Relaxed structures from a DFT study of these cases:
- interstitial O in Al2La (Fd-3m)
- interstitial O next to a vacancy of La in Al2La (Fd-3m)
- interstitial O next to a vacancy of Al in Al2La (Fd-3m)

They can include metastable forms and reference structures, such as a clean host or a free molecule. Learned potentials proposed many of the starting structures, and made any amorphous part.

A periodic cell (Al128La64O), relaxed in r2SCAN:
193
Lattice="0 -16.2707 0 -16.2707 0 0 0 0 -16.2707" pbc="T T T"
Al -11.14 -15.305 -15.251
Al -3.038 -15.253 -15.253
Al -9.165 -13.221 -15.253
Al -1.063 -13.169 -15.251
Al -7.133 -11.19 -15.253
Al -15.305 -11.14 -15.251
Al -13.221 -9.165 -15.253
Al -5.1 -9.145 -15.255
Al -11.19 -7.133 -15.253
Al -3.059 -7.103 -15.255
Al -9.145 -5.1 -15.255
Al -1.013 -5.07 -15.253
Al -7.103 -3.059 -15.255
Al -15.253 -3.038 -15.253
Al -13.169 -1.063 -15.251
Al -5.07 -1.013 -15.253
La -6.102 -14.237 -14.237
La -10.182 -10.182 -14.239
La -2.068 -10.135 -14.224
La -14.237 -6.102 -14.237
La -6.102 -6.102 -14.234
La -10.135 -2.068 -14.224
La -2.021 -2.021 -14.239
La -14.237 -14.237 -14.071
Al -9.15 -15.264 -13.221
Al -1.024 -15.258 -13.219
Al -11.179 -13.216 -13.219
Al -3.053 -13.21 -13.221
Al -13.216 -11.179 -13.219
Al -5.096 -11.185 -13.219
Al -15.264 -9.15 -13.221
Al -7.127 -9.153 -13.22
Al -9.153 -7.127 -13.22
Al -1.018 -7.107 -13.219
Al -11.185 -5.096 -13.219
Al -3.05 -5.076 -13.22
Al -13.21 -3.053 -13.221
Al -5.076 -3.05 -13.22
Al -15.258 -1.024 -13.219
Al -7.107 -1.018 -13.219
La -4.067 -16.269 -12.199
La -8.136 -12.205 -12.199
La -0.005 -12.198 -12.195
La -12.205 -8.136 -12.199
La -4.072 -8.131 -12.205
La -16.269 -4.067 -12.199
La -8.131 -4.072 -12.205
La -12.198 -0.005 -12.195
Al -7.114 -15.256 -11.184
Al -5.089 -13.217 -11.184
Al -11.185 -11.185 -11.18
Al -3.055 -11.184 -11.185
Al -9.154 -9.154 -11.184
Al -1.019 -9.148 -11.185
Al -15.256 -7.114 -11.184
Al -7.121 -7.121 -11.186
Al -13.217 -5.089 -11.184
Al -5.083 -5.083 -11.186
Al -11.184 -3.055 -11.185
Al -3.049 -3.049 -11.184
Al -9.148 -1.019 -11.185
Al -1.018 -1.018 -11.18
Al -15.268 -15.268 -11.136
Al -13.206 -13.206 -11.136
La -10.164 -14.239 -10.169
La -2.039 -14.235 -10.169
La -14.239 -10.164 -10.169
La -6.102 -10.167 -10.168
La -10.167 -6.102 -10.168
La -2.036 -6.101 -10.168
La -14.235 -2.039 -10.169
La -6.101 -2.036 -10.168
Al -5.087 -15.254 -9.152
Al -7.117 -13.22 -9.152
Al -9.151 -11.185 -9.153
Al -1.019 -11.184 -9.153
Al -11.185 -9.151 -9.153
Al -3.052 -9.151 -9.151
Al -13.22 -7.117 -9.152
Al -5.085 -7.118 -9.152
Al -15.254 -5.087 -9.152
Al -7.118 -5.085 -9.152
Al -9.151 -3.052 -9.151
Al -1.018 -3.052 -9.153
Al -11.184 -1.019 -9.153
Al -3.052 -1.018 -9.153
Al -13.214 -15.259 -9.146
Al -15.259 -13.214 -9.146
La -12.195 -12.195 -8.135
La -4.068 -12.203 -8.135
La -8.135 -8.135 -8.135
La 0 -8.135 -8.135
La -12.203 -4.068 -8.135
La -4.068 -4.068 -8.135
La -8.135 0 -8.135
La -0.008 -0.008 -8.135
Al -11.182 -15.255 -7.121
Al -3.054 -15.254 -7.119
Al -9.149 -13.22 -7.119
Al -1.021 -13.218 -7.121
Al -15.255 -11.182 -7.121
Al -7.118 -11.186 -7.119
Al -5.084 -9.153 -7.119
Al -13.22 -9.149 -7.119
Al -11.186 -7.118 -7.119
Al -3.05 -7.119 -7.119
Al -9.153 -5.084 -7.119
Al -1.017 -5.085 -7.119
Al -15.254 -3.054 -7.119
Al -7.119 -3.05 -7.119
Al -13.218 -1.021 -7.121
Al -5.085 -1.017 -7.119
La -14.237 -14.237 -6.123
La -6.102 -14.237 -6.1
La -10.164 -10.164 -6.107
La -2.035 -10.168 -6.099
La -14.237 -6.102 -6.1
La -6.102 -6.102 -6.101
La -10.168 -2.035 -6.099
La -2.039 -2.039 -6.107
Al -9.148 -15.255 -5.086
Al -1.018 -15.254 -5.092
Al -11.185 -13.22 -5.092
Al -3.055 -13.218 -5.086
Al -13.22 -11.185 -5.092
Al -5.087 -11.184 -5.084
Al -7.12 -9.154 -5.085
Al -15.255 -9.148 -5.086
Al -9.154 -7.12 -5.085
Al -1.019 -7.116 -5.084
Al -11.184 -5.087 -5.084
Al -3.049 -5.083 -5.085
Al -13.218 -3.055 -5.086
Al -5.083 -3.049 -5.085
Al -15.254 -1.018 -5.092
Al -7.116 -1.019 -5.084
La -8.136 -12.203 -4.067
La -0.003 -12.2 -4.081
La -12.203 -8.136 -4.067
La -4.078 -8.125 -4.073
La -8.125 -4.078 -4.073
La 0 -4.068 -4.067
La -12.2 -0.003 -4.081
La -4.068 0 -4.067
Al -15.256 -15.256 -3.119
Al -7.116 -15.255 -3.05
Al -13.218 -13.218 -3.119
Al -5.087 -13.219 -3.05
Al -11.187 -11.187 -3.056
Al -3.065 -11.175 -3.056
Al -9.158 -9.158 -3.052
Al -1.028 -9.138 -3.056
Al -15.255 -7.116 -3.05
Al -7.119 -7.119 -3.051
Al -13.219 -5.087 -3.05
Al -5.084 -5.084 -3.051
Al -11.175 -3.065 -3.056
Al -3.045 -3.045 -3.052
Al -9.138 -1.028 -3.056
Al -1.016 -1.016 -3.056
La -10.171 -14.236 -2.04
La -2.032 -14.238 -2.04
La -14.236 -10.171 -2.04
La -6.112 -10.17 -2.033
La -10.17 -6.112 -2.033
La -2.033 -6.091 -2.033
La -14.238 -2.032 -2.04
La -6.091 -2.033 -2.033
Al -13.12 -15.354 -1.076
Al -15.354 -13.12 -1.076
Al -5.077 -15.25 -1.014
Al -7.126 -13.224 -1.014
Al -9.173 -11.194 -1.011
Al -1.065 -11.138 -1.008
Al -11.194 -9.173 -1.011
Al -3.071 -9.132 -1.026
Al -13.224 -7.126 -1.014
Al -5.09 -7.113 -1.018
Al -15.25 -5.077 -1.014
Al -7.113 -5.09 -1.018
Al -9.132 -3.071 -1.026
Al -1.009 -3.03 -1.011
Al -11.138 -1.065 -1.008
Al -3.03 -1.009 -1.011
O -14.237 -14.237 -0.163
La -16.179 -16.179 -0.031
La -12.295 -12.295 -0.031
La -4.086 -12.188 -0.001
La -8.141 -8.141 -0.003
La -0.015 -8.117 -0.001
La -12.188 -4.086 -0.001
La -4.062 -4.062 -0.003
La -8.117 -0.015 -0.001

A periodic cell (Al128La63O), relaxed in r2SCAN:
192
Lattice="0 -16.2707 0 -16.2707 0 0 0 0 -16.2707" pbc="T T T"
La -4.052 -4.049 -16.268
Al -11.218 -15.252 -15.252
Al -9.158 -13.224 -15.25
Al -7.116 -11.186 -15.255
Al -13.218 -9.157 -15.252
Al -5.085 -9.15 -15.255
Al -11.179 -7.123 -15.255
Al -3.046 -7.099 -15.26
Al -9.149 -5.088 -15.255
Al -1.013 -5.056 -15.265
Al -7.112 -3.043 -15.255
Al -5.122 -1.016 -15.254
Al -3.056 -15.155 -15.155
Al -1.039 -13.116 -15.154
Al -15.253 -11.197 -15.241
Al -15.212 -3.1 -15.233
Al -13.191 -1.043 -15.228
La -1.832 -1.757 -14.514
La -14.392 -14.379 -14.379
La -6.1 -14.24 -14.24
La -10.172 -10.177 -14.236
La -2.049 -10.127 -14.207
La -14.219 -6.119 -14.229
La -6.093 -6.094 -14.235
La -10.156 -2.05 -14.221
Al -9.158 -15.25 -13.224
Al -11.222 -13.238 -13.238
Al -13.234 -11.214 -13.236
Al -5.096 -11.169 -13.203
Al -7.119 -9.151 -13.217
Al -15.252 -9.147 -13.223
Al -9.152 -7.121 -13.219
Al -1.014 -7.093 -13.228
Al -11.179 -5.092 -13.214
Al -3.033 -5.039 -13.248
Al -13.202 -3.068 -13.203
Al -5.067 -3.039 -13.232
Al -15.212 -1.037 -13.171
Al -7.112 -1.016 -13.228
Al -1.039 -15.154 -13.116
Al -3.048 -13.15 -13.15
La -16.258 -12.17 -12.17
La -8.14 -12.204 -12.204
La -12.203 -8.142 -12.204
La -4.067 -8.12 -12.203
La -8.137 -4.072 -12.199
La -0.002 -4.042 -12.229
La -12.209 0.001 -12.208
La -4.052 -0.002 -12.222
Al -7.116 -15.255 -11.186
Al -15.253 -15.241 -11.197
Al -13.234 -13.236 -11.214
Al -5.096 -13.203 -11.169
Al -11.195 -11.194 -11.194
Al -3.066 -11.157 -11.157
Al -9.154 -9.153 -11.187
Al -1.016 -9.132 -11.173
Al -15.256 -7.109 -11.185
Al -7.119 -7.116 -11.189
Al -13.214 -5.088 -11.182
Al -5.08 -5.069 -11.202
Al -11.179 -3.057 -11.179
Al -3.033 -3.023 -11.232
Al -9.149 -1.016 -11.182
Al -1.013 -1.006 -11.215
La -10.172 -14.236 -10.177
La -14.237 -10.171 -10.171
La -6.112 -10.156 -10.156
La -10.168 -6.103 -10.168
La -2.042 -6.086 -10.185
La -14.219 -2.042 -10.152
La -6.093 -2.035 -10.177
La -2.049 -14.207 -10.127
Al -13.218 -15.252 -9.157
Al -5.085 -15.255 -9.15
Al -7.119 -13.217 -9.151
Al -9.154 -11.187 -9.153
Al -11.188 -9.153 -9.153
Al -13.22 -7.117 -9.153
Al -5.086 -7.117 -9.154
Al -15.256 -5.086 -9.161
Al -7.119 -5.082 -9.155
Al -1.014 -3.042 -9.178
Al -3.046 -1.011 -9.172
Al -15.252 -13.223 -9.147
Al -1.016 -11.173 -9.132
Al -3.053 -9.145 -9.145
Al -9.152 -3.051 -9.149
Al -11.179 -1.016 -9.148
La -4.067 -4.067 -8.151
La -12.203 -12.204 -8.142
La -4.067 -12.203 -8.12
La -16.268 -8.135 -8.135
La -8.135 -8.135 -8.135
La -12.203 -4.067 -8.129
La -16.266 0 -8.135
La -8.132 0 -8.135
Al -11.179 -15.255 -7.123
Al -3.046 -15.26 -7.099
Al -9.152 -13.219 -7.121
Al -1.014 -13.228 -7.093
Al -15.256 -11.185 -7.109
Al -7.119 -11.189 -7.116
Al -13.22 -9.153 -7.117
Al -5.086 -9.154 -7.117
Al -11.188 -7.118 -7.118
Al -3.053 -7.126 -7.126
Al -9.154 -5.083 -7.118
Al -1.016 -5.098 -7.138
Al -7.119 -3.053 -7.119
Al -15.252 -3.048 -7.124
Al -13.218 -1.019 -7.113
Al -5.085 -1.016 -7.121
La -14.219 -14.229 -6.119
La -6.093 -14.235 -6.094
La -10.168 -10.168 -6.103
La -2.042 -10.185 -6.086
La -14.237 -6.1 -6.1
La -6.112 -6.115 -6.115
La -2.049 -2.063 -6.144
La -10.172 -2.035 -6.093
Al -9.149 -15.255 -5.088
Al -1.013 -15.265 -5.056
Al -11.179 -13.214 -5.092
Al -13.214 -11.182 -5.088
Al -5.08 -11.202 -5.069
Al -15.256 -9.161 -5.086
Al -7.119 -9.155 -5.082
Al -9.154 -7.118 -5.083
Al -1.016 -7.138 -5.098
Al -11.195 -5.076 -5.076
Al -3.066 -5.114 -5.114
Al -5.096 -3.067 -5.101
Al -13.234 -3.035 -5.057
Al -15.253 -1.03 -5.074
Al -7.116 -1.016 -5.085
Al -3.033 -13.248 -5.039
La -8.137 -12.199 -4.072
La -4.067 -8.151 -4.067
La -12.203 -8.129 -4.067
La -16.258 -4.1 -4.1
La -8.14 -4.067 -4.067
La -12.209 -0.001 -4.063
La -4.052 -16.268 -4.049
La -0.002 -12.229 -4.042
Al -1.039 -1.116 -3.154
Al -15.212 -15.233 -3.1
Al -13.202 -13.203 -3.068
Al -11.179 -11.179 -3.057
Al -9.152 -9.149 -3.051
Al -7.119 -7.119 -3.053
Al -5.096 -5.101 -3.067
Al -3.048 -3.121 -3.121
Al -7.112 -15.255 -3.043
Al -5.067 -13.232 -3.039
Al -3.033 -11.232 -3.023
Al -1.014 -9.178 -3.042
Al -15.252 -7.124 -3.048
Al -13.234 -5.057 -3.035
Al -11.222 -3.032 -3.032
Al -9.158 -1.02 -3.047
La -2.049 -6.144 -2.063
La -10.156 -14.221 -2.05
La -14.219 -10.152 -2.042
La -6.093 -10.177 -2.035
La -10.172 -6.093 -2.035
La -6.1 -2.03 -2.03
La -14.392 -1.892 -1.892
La -1.832 -14.514 -1.757
Al -1.039 -3.154 -1.116
Al -3.056 -1.116 -1.116
Al -5.122 -15.254 -1.016
Al -13.191 -15.228 -1.043
Al -15.212 -13.171 -1.037
Al -7.112 -13.228 -1.016
Al -9.149 -11.182 -1.016
Al -1.013 -11.215 -1.006
Al -3.046 -9.172 -1.011
Al -11.179 -9.148 -1.016
Al -13.218 -7.113 -1.019
Al -5.085 -7.121 -1.016
Al -15.253 -5.074 -1.03
Al -7.116 -5.085 -1.016
Al -9.158 -3.047 -1.02
Al -11.218 -1.019 -1.019
La -12.209 -12.208 0.001
La -4.052 -12.222 -0.002
La -16.266 -8.135 0
La -8.132 -8.135 0
La -12.209 -4.063 -0.001
La -8.17 0 0
O -2.122 0 0

A periodic cell (Al128La63O), relaxed in r2SCAN:
192
Lattice="0 -16.2707 0 -16.2707 0 0 0 0 -16.2707" pbc="T T T"
La -4.06 -12.211 -16.265
La -0.011 -8.142 -16.26
La -12.207 -4.068 -16.267
La -8.107 0 -16.257
Al -9.151 -13.222 -15.251
Al -15.259 -11.206 -15.26
Al -7.12 -11.184 -15.254
Al -13.223 -9.168 -15.254
Al -5.091 -9.151 -15.254
Al -11.183 -7.122 -15.254
Al -3.052 -7.113 -15.252
Al -9.146 -5.091 -15.253
Al -7.097 -3.05 -15.254
Al -5.053 -1.019 -15.257
Al -11.156 -15.275 -15.217
Al -3.082 -15.225 -15.227
Al -1.046 -13.186 -15.225
Al -1.021 -5.08 -15.25
Al -15.232 -3.114 -15.209
Al -13.152 -1.042 -15.202
La -14.376 -14.364 -14.355
La -1.879 -1.886 -14.392
La -6.114 -14.224 -14.223
La -10.176 -10.184 -14.239
La -2.053 -10.148 -14.218
La -14.224 -6.129 -14.219
La -6.094 -6.097 -14.233
La -10.121 -2.062 -14.194
Al -9.143 -15.253 -13.207
Al -1.044 -15.225 -13.189
Al -11.208 -13.234 -13.23
Al -3.068 -13.2 -13.203
Al -13.238 -11.223 -13.239
Al -5.093 -11.178 -13.212
Al -15.257 -9.167 -13.22
Al -7.122 -9.151 -13.22
Al -9.15 -7.122 -13.219
Al -1.019 -7.113 -13.219
Al -11.178 -5.097 -13.209
Al -3.033 -5.055 -13.238
Al -13.194 -3.074 -13.202
Al -5.043 -3.032 -13.239
Al -15.217 -1.049 -13.191
Al -7.094 -1.017 -13.216
La -4.056 -16.265 -12.215
La -8.136 -12.201 -12.199
La -0.006 -12.211 -12.21
La -12.206 -8.149 -12.206
La -4.069 -8.129 -12.201
La -16.267 -4.066 -12.211
La -8.125 -4.065 -12.202
La -12.199 -0.007 -12.203
Al -15.251 -15.257 -11.211
Al -7.117 -15.256 -11.178
Al -13.236 -13.24 -11.218
Al -5.093 -13.212 -11.178
Al -11.194 -11.198 -11.198
Al -3.058 -11.178 -11.178
Al -9.155 -9.153 -11.19
Al -1.016 -9.151 -11.18
Al -15.256 -7.125 -11.18
Al -7.118 -7.117 -11.187
Al -13.21 -5.099 -11.174
Al -5.074 -5.075 -11.197
Al -11.178 -3.062 -11.169
Al -3.032 -3.032 -11.228
Al -9.143 -1.015 -11.171
Al -1.013 -1.019 -11.218
La -10.174 -14.236 -10.172
La -2.047 -14.224 -10.157
La -14.235 -10.178 -10.175
La -6.105 -10.165 -10.166
La -10.164 -6.107 -10.165
La -2.038 -6.097 -10.177
La -14.222 -2.049 -10.156
La -6.095 -2.037 -10.176
Al -13.224 -15.256 -9.162
Al -5.093 -15.256 -9.154
Al -15.256 -13.224 -9.167
Al -7.119 -13.217 -9.152
Al -9.153 -11.186 -9.155
Al -1.017 -11.184 -9.15
Al -11.187 -9.152 -9.156
Al -13.218 -7.119 -9.153
Al -5.084 -7.117 -9.153
Al -15.258 -5.094 -9.155
Al -7.119 -5.082 -9.152
Al -1.017 -3.05 -9.173
Al -3.054 -1.017 -9.177
Al -3.051 -9.151 -9.149
Al -9.152 -3.053 -9.145
Al -11.184 -1.016 -9.143
La -0.014 0 -8.163
La -8.139 -16.267 -8.131
La -12.203 -12.202 -8.147
La -4.072 -12.201 -8.135
La -8.135 -8.133 -8.135
La 0.001 -8.137 -8.134
La -12.209 -4.066 -8.127
La -4.069 -4.065 -8.146
Al -11.182 -15.251 -7.117
Al -3.063 -15.253 -7.128
Al -9.15 -13.21 -7.12
Al -1.02 -13.222 -7.119
Al -15.254 -11.182 -7.124
Al -7.116 -11.186 -7.118
Al -5.081 -9.153 -7.116
Al -13.217 -9.147 -7.121
Al -11.188 -7.112 -7.117
Al -3.052 -7.122 -7.12
Al -9.156 -5.081 -7.114
Al -1.018 -5.091 -7.124
Al -7.125 -3.053 -7.119
Al -15.268 -3.047 -7.117
Al -13.221 -1.014 -7.108
Al -5.1 -1.015 -7.128
La -14.217 -14.219 -6.123
La -6.099 -14.236 -6.096
La -10.155 -10.152 -6.116
La -2.032 -10.184 -6.094
La -14.24 -6.093 -6.098
La -6.106 -6.107 -6.107
La -2.076 -2.062 -6.15
La -10.182 -2.032 -6.088
Al -9.154 -15.251 -5.088
Al -1.054 -15.275 -5.114
Al -11.168 -13.192 -5.102
Al -3.041 -13.234 -5.063
Al -13.208 -11.162 -5.097
Al -5.073 -11.198 -5.077
Al -7.114 -9.152 -5.084
Al -15.255 -9.15 -5.088
Al -9.153 -7.112 -5.082
Al -1.017 -7.122 -5.087
Al -11.198 -5.07 -5.073
Al -3.061 -5.097 -5.093
Al -5.102 -3.062 -5.093
Al -13.238 -3.022 -5.057
Al -15.319 -1.027 -5.145
Al -7.128 -1.016 -5.087
La -16.255 -12.218 -4.056
La -8.124 -12.202 -4.067
La -12.2 -8.115 -4.071
La -4.065 -8.149 -4.065
La -8.144 -4.066 -4.061
La -0.004 -4.068 -4.063
La -4.068 -0.007 -4.072
La -12.259 -16.225 -4.012
Al -15.338 -15.197 -3.146
Al -13.195 -13.114 -3.076
Al -11.174 -11.162 -3.063
Al -9.15 -9.147 -3.053
Al -7.117 -7.119 -3.052
Al -5.096 -5.099 -3.06
Al -3.069 -3.074 -3.076
Al -1.068 -1.042 -3.119
Al -7.109 -15.256 -3.047
Al -5.053 -13.24 -3.035
Al -3.032 -11.223 -3.033
Al -1.017 -9.168 -3.048
Al -15.261 -7.114 -3.049
Al -13.237 -5.073 -3.033
Al -11.214 -3.022 -3.033
Al -9.163 -1.014 -3.05
O -14.009 -16.049 -2.262
La -10.147 -14.219 -2.054
La -6.096 -10.178 -2.035
La -14.231 -10.133 -2.04
La -10.173 -6.093 -2.031
La -2.052 -6.129 -2.047
La -6.115 -2.049 -2.049
La -1.915 -14.364 -1.895
La -14.385 -2.027 -1.886
Al -3.08 -1.049 -1.054
Al -5.06 -15.257 -1.019
Al -15.239 -13.173 -1.031
Al -7.104 -13.224 -1.015
Al -9.147 -11.182 -1.016
Al -1.01 -11.206 -1.012
Al -3.051 -9.167 -1.013
Al -11.183 -9.15 -1.016
Al -13.222 -7.114 -1.01
Al -5.09 -7.125 -1.015
Al -15.273 -5.116 -0.998
Al -7.116 -5.094 -1.013
Al -1.061 -3.114 -1.038
Al -9.154 -3.047 -1.002
Al -11.126 -1.027 -0.952
Al -13.124 -15.197 -0.933
La -12.215 -12.218 -0.016
La -8.137 -8.137 -0.001
La -4.06 -4.066 -0.003

A periodic cell (Al127La64O), relaxed in r2SCAN:
192
Lattice="0 -16.2707 0 -16.2707 0 0 0 0 -16.2707" pbc="T T T"
La -4.067 -12.202 -16.268
La -8.136 -8.136 -16.256
La -12.202 -4.067 -16.268
Al -11.196 -15.258 -15.268
Al -3.056 -15.256 -15.253
Al -9.15 -13.223 -15.261
Al -1.031 -13.219 -15.259
Al -15.258 -11.196 -15.268
Al -13.223 -9.15 -15.261
Al -3.05 -7.12 -15.252
Al -1.016 -5.088 -15.254
Al -15.256 -3.056 -15.253
Al -7.12 -3.05 -15.252
Al -13.219 -1.031 -15.259
Al -5.088 -1.016 -15.254
Al -7.123 -11.183 -15.246
Al -5.087 -9.15 -15.247
Al -11.183 -7.123 -15.246
Al -9.15 -5.087 -15.247
La -14.28 -14.28 -14.29
La -6.108 -14.233 -14.235
La -10.187 -10.187 -14.219
La -2.037 -10.169 -14.231
La -14.233 -6.108 -14.235
La -6.098 -6.098 -14.235
La -10.169 -2.037 -14.231
La -2.044 -2.044 -14.242
Al -11.246 -13.259 -13.34
Al -13.259 -11.246 -13.34
Al -1.037 -15.265 -13.22
Al -9.158 -15.239 -13.228
Al -3.058 -13.22 -13.217
Al -5.097 -11.19 -13.217
Al -15.239 -9.158 -13.228
Al -7.12 -9.143 -13.212
Al -9.143 -7.12 -13.212
Al -1.006 -7.13 -13.223
Al -11.19 -5.097 -13.217
Al -3.051 -5.087 -13.221
Al -13.22 -3.058 -13.217
Al -5.087 -3.051 -13.221
Al -15.265 -1.037 -13.22
Al -7.13 -1.006 -13.223
La -12.198 -16.26 -12.209
La -4.08 -16.269 -12.202
La -16.26 -12.198 -12.209
La -8.125 -12.185 -12.199
La -12.185 -8.125 -12.199
La -4.06 -8.139 -12.201
La -16.269 -4.08 -12.202
La -8.139 -4.06 -12.201
Al -13.267 -13.267 -11.302
Al -15.281 -15.281 -11.174
Al -7.156 -15.228 -11.18
Al -5.105 -13.22 -11.188
Al -3.042 -11.187 -11.183
Al -0.975 -9.166 -11.179
Al -15.228 -7.156 -11.18
Al -7.117 -7.117 -11.174
Al -13.22 -5.105 -11.188
Al -5.082 -5.082 -11.188
Al -3.056 -3.056 -11.188
Al -11.187 -3.042 -11.183
Al -9.166 -0.975 -11.179
Al -1.035 -1.035 -11.195
Al -9.142 -9.142 -11.113
La -2.055 -14.248 -10.174
La -10.31 -14.015 -10.247
O -12.25 -12.25 -10.229
La -14.015 -10.31 -10.247
La -6.095 -10.167 -10.167
La -10.167 -6.095 -10.167
La -2.022 -6.112 -10.176
La -14.248 -2.055 -10.174
La -6.112 -2.022 -10.176
Al -13.276 -15.304 -9.15
Al -5.104 -15.245 -9.152
Al -15.304 -13.276 -9.15
Al -0.978 -11.181 -9.161
Al -3.03 -9.16 -9.159
Al -5.063 -7.111 -9.158
Al -15.245 -5.104 -9.152
Al -7.111 -5.063 -9.158
Al -1.025 -3.067 -9.154
Al -9.16 -3.03 -9.159
Al -11.181 -0.978 -9.161
Al -3.067 -1.025 -9.154
Al -7.139 -13.217 -9.142
Al -9.072 -11.079 -9.071
Al -11.079 -9.072 -9.071
Al -13.217 -7.139 -9.142
La -8.157 -16.242 -8.147
La -4.061 -12.201 -8.139
La -16.242 -8.157 -8.147
La -8.058 -8.058 -8.072
La -12.201 -4.061 -8.139
La -4.067 -4.067 -8.133
La -0.037 -0.037 -8.128
La -12.174 -12.174 -7.985
Al -3.06 -15.252 -7.121
Al -11.171 -15.248 -7.13
Al -9.129 -13.224 -7.109
Al -1.011 -13.228 -7.128
Al -15.248 -11.171 -7.13
Al -7.102 -11.165 -7.105
Al -5.059 -9.154 -7.113
Al -13.224 -9.129 -7.109
Al -11.165 -7.102 -7.105
Al -3.033 -7.12 -7.122
Al -9.154 -5.059 -7.113
Al -1.014 -5.094 -7.122
Al -15.252 -3.06 -7.121
Al -7.12 -3.033 -7.122
Al -13.228 -1.011 -7.128
Al -5.094 -1.014 -7.122
La -14.23 -14.23 -6.114
La -6.092 -14.237 -6.092
La -10.161 -10.161 -6.094
La -2.026 -10.169 -6.101
La -14.237 -6.092 -6.092
La -6.094 -6.094 -6.102
La -10.169 -2.026 -6.101
La -2.036 -2.036 -6.105
Al -9.147 -15.251 -5.08
Al -1.014 -15.252 -5.089
Al -3.051 -13.221 -5.086
Al -5.073 -11.181 -5.079
Al -7.106 -9.151 -5.067
Al -15.251 -9.147 -5.08
Al -9.151 -7.106 -5.067
Al -1.012 -7.119 -5.087
Al -11.181 -5.073 -5.079
Al -3.046 -5.085 -5.087
Al -13.221 -3.051 -5.086
Al -5.085 -3.046 -5.087
Al -15.252 -1.014 -5.089
Al -7.119 -1.012 -5.087
Al -11.166 -13.236 -5.025
Al -13.236 -11.166 -5.025
La -8.13 -12.197 -4.058
La -0.002 -12.202 -4.071
La -12.197 -8.13 -4.058
La -4.063 -8.128 -4.065
La -8.128 -4.063 -4.065
La 0 -4.065 -4.068
La -12.202 -0.002 -4.071
La -4.065 0 -4.068
Al -15.254 -15.254 -3.062
Al -7.115 -15.253 -3.05
Al -1.017 -9.149 -3.052
Al -15.253 -7.115 -3.05
Al -3.048 -3.048 -3.053
Al -9.149 -1.017 -3.052
Al -1.015 -1.015 -3.052
Al -13.224 -13.224 -3.048
Al -5.081 -13.218 -3.049
Al -11.175 -11.175 -3.041
Al -3.05 -11.185 -3.05
Al -9.147 -9.147 -3.04
Al -7.115 -7.115 -3.042
Al -13.218 -5.081 -3.049
Al -5.084 -5.084 -3.049
Al -11.185 -3.05 -3.05
La -10.158 -14.245 -2.035
La -2.034 -14.239 -2.038
La -14.245 -10.158 -2.035
La -6.098 -10.166 -2.029
La -10.166 -6.098 -2.029
La -2.035 -6.101 -2.035
La -14.239 -2.034 -2.038
La -6.101 -2.035 -2.035
Al -13.219 -15.262 -1.031
Al -5.085 -15.253 -1.016
Al -15.262 -13.219 -1.031
Al -7.115 -13.22 -1.013
Al -9.147 -11.178 -1.004
Al -1.025 -11.186 -1.021
Al -3.052 -9.15 -1.015
Al -11.178 -9.147 -1.004
Al -13.22 -7.115 -1.013
Al -5.084 -7.117 -1.013
Al -15.253 -5.085 -1.016
Al -7.117 -5.084 -1.013
Al -9.15 -3.052 -1.015
Al -1.014 -3.05 -1.017
Al -11.186 -1.025 -1.021
Al -3.05 -1.014 -1.017
La -12.2 -12.2 -0.031
La -0.007 -8.131 -0.009
La -4.066 -4.066 -0.001
La -8.131 -0.007 -0.009
La -0.003 -0.003 0.001
